Ti3B4 (Immm) by r2SCAN+rVV10+SOC => calculated band gap 0.00 eV
SrCu$_2$Al (C2/m) by r2SCAN+D3(BJ)-ATM => calculated band gap 0.00 eV
RbLiMgCl$_4$ (I4mm) by optB88-vdW => calculated band gap 4.04 eV
WPtNi (I4mm) by HSE06 => calculated band gap 0.00 eV